First-principles data

| crystal | symmetry | theory | result |
|---|---|---|---|
| rhombohedral sodium chromite | R3m | HSE06 | band gap by HSE06 4.85 eV |
| hexagonal Gd3CHSe2 | P63/mmc | PBE | energy of formation -1.25 eV per atom |